Calculated properties

ruarsite (RuAsS) (P21/c, #14), (100) slab; r²SCAN+rVV10; surface energy 1.20 J/m2
CuIn3Sb2Se2 (P-4m2), (001) surface; DFT (r2SCAN); surface energy 0.20 J/m2